Simulation summary

## Be3CdTe4 in I-42m
r2SCAN+rVV10 results
calculated band gap E_g: 2.34 eV